r²SCAN gives interstitial H in amorphous InGaZnO4 (168-atom sample no. 7) (remark: a learned potential made the glass; the activation energy is too high, to judge by measurements) an effective long-range hopping barrier with the deepest site as energy zero, charge +1 of 1.24 eV.